| Formula | Case | Theory | Remark | Isotropic ²⁵Mg hyperfine coupling a [MHz] | Axial ²⁵Mg hyperfine coupling b (A∥ = a + 2b) [MHz] |
|---|---|---|---|---|---|
| magnesia (MgO) | Ti–vacancy defect pair (Ti_Mg–V_Mg), charge +2, spin 1, about C2v symmetry, nucleus: Mg with 6 O at 2.00 to 2.24 Å, 2.24 Å from the atom with the most spin, mean of 2 alike | r2SCAN on HSE06 geometries | HSE06, which gave the structure, may spread the hole too far; the isotropic part lacks core polarization | 2.20 | -0.30 |